Computed values

ZrMn4Al [F-43m], (100) surface, ending in 2 Mn over Al / DFT (r2SCAN) / vacuum work function: 3.54 eV
niobium sulfide Nb2S9 [P-1], Cl_S defect, site 2i at 0.4 0.09 0.21 / r2SCAN+rVV10 with HSE06 band edges / PL band width W(300 K) for electron capture by the 0 state: 0.25 eV